Simulation summary

Task: estimate the r2SCAN+rVV10 result for a (001) slab of platinum rhodium selenide Pt3Rh6Se16 [P-1] (terminated at a different atomic plane).
Answer: surface energy γ 0.49 J/m2

Q: What does r2SCAN+rVV10 give for the (331) surface of Ga4As3P [P-43m] (remark: may be polar)?
A: The surface energy γ is 1.10 J/m2.